formula, system, method, remark, result
IrF on Ir(111), -, optB88-vdW//rev-vdW-DF2, the same calculation in rev-vdW-DF2 missed its lab check, "formation energy (against Ir(s), HF(g) and H2(g)) 0.57 eV"
Rh(C2H4)(PF3)2 adsorbed on Al/Rh-terminated RhAl(110), -, RPBE//rev-vdW-DF2, the same calculation in rev-vdW-DF2 missed its lab check, "formation energy (against Rh(s), CH4(g), HF(g), PH3(g) and H2(g)) -1.10 eV"
vacant O site near the boundary between non-crystalline HfO2 and non-crystalline InGaZnO4, "0.8 Å into the amorphous HfO2 from interface 1, at a site bonded to 1 Ga + 2 Hf + 1 Zn, Fermi level at the VBM of amorphous InGaZnO4, against O2 molecules", HISS, one site in one model; a nearby site is lower; a lower state of another sort isn't counted; includes a wider rearrangement of the stack; not converged with the cell's size; a lower structure may be missing; not checked against measurements, formation energy (charge +2) -5.08 eV
SiBr2CH3* on Si-terminated NbSi2(10-12), -, RPBE//rev-vdW-DF2, "the same calculation in rev-vdW-DF2 missed its lab check; some starts fell apart, so it may be short-lived", "formation energy (against CH4(g), SiH4(g), HBr(g) and H2(g)) -1.14 eV"
fluorine-on-oxygen substitutional defect in amorphous indium-gallium-zinc oxide (In:Ga:Zn molar ratio of 2:1:3), "at an O site originally bonded to In at 2.05 Å, Zn at 2.16 Å, In at 2.28 Å, In at 2.29 Å, Fermi level at the conduction band minimum, against ½F2 and ½O2", DD-PBE0, a learned potential made the glass; not checked against measurements; one site in one model, formation energy (charge +1) -1.06 eV
Ru(CH3CH(CH2)CH3)Cl(CO)3 adsorbed on RuAl(100) terminated by a layer of Al atoms, -, r2SCAN+rVV10//rev-vdW-DF2, the same calculation in rev-vdW-DF2 missed its lab check, "formation energy (against Ru(s), CH4(g), H2O(g), HCl(g) and H2(g)) 6.38 eV"
vacant O site near the boundary between non-crystalline Al2O3 and non-crystalline InGaZn4O7, "z = 2.1 Å into a-Al2O3 (z = 0 at interface 2), bonding neighbors: 3 Al, EF = 0 at the a-InGaZn4O7 VBM, O2 molecules as chemical potential reference", hybrid DFT (HSE06), one site in one model; a nearby site is lower; a lower state of another sort isn't counted; a lower structure may be missing; not checked against measurements, formation energy (charge +2) 0.12 eV
adsorbed COOH on ε-TaN(10-11) (N termination), -, rev-vdW-DF2, this method missed its lab check, "formation energy (against H2O(g), CH4(g) and H2(g)) -0.40 eV"
F on O's site in amorphous In-Ga oxide (In:Ga = 2:1), "at an O site originally bonded to In at 2.12 Å, In at 2.15 Å, In at 2.24 Å, In at 2.26 Å, Fermi level at the conduction band minimum, against ½F2 and ½O2", hybrid DFT (HSE06), a learned potential made the glass; not checked against measurements; one site in one model, formation energy (charge +1) -1.09 eV; formation energy (charge -1) 1.00 eV
Cl on O's site in amorphous In-Ga-Zn oxide (In:Ga:Zn = 1:1:2), "at an O site originally bonded to In at 2.04 Å, Zn at 2.07 Å, Zn at 2.10 Å, In at 2.17 Å, Fermi level at the conduction band minimum, against ½Cl2 and ½O2", hybrid DFT (HSE06), a learned potential made the glass; not checked against measurements; one site in one model; includes a lasting rearrangement of the glass, formation energy (charge +1) 0.82 eV; formation energy (charge -1) 1.62 eV
CF2C(O)CHC(CF3)O on Ru(0001), -, r2SCAN+rVV10//rev-vdW-DF2, the same calculation in rev-vdW-DF2 missed its lab check, "formation energy (against H2O(g), CH4(g), HF(g) and H2(g)) 7.90 eV"
Al(dmap)Cl adsorbed on Al-terminated θ-CuAl2(001), dmap: 1-dimethylamino-2-propoxide, r2SCAN+rVV10//rev-vdW-DF2, the same calculation in rev-vdW-DF2 missed its lab check, "formation energy (against Al(s), CH4(g), H2O(g), NH3(g), HCl(g) and H2(g)) 0.74 eV"